{"compound": "Se hopping along O-Si⁴⁺-O in amorphous SiO2, model B (around 110: Si-O-Si 144° and 135°) at -2.1% strain with charge -1", "method": "HSE06 (VASP, on a learned potential's structure)", "E_form vs. the atom in crystalline Si and a host of equal charge [eV]": 2.38, "activation barrier Ea for the diffusion jump [eV]": 0.21}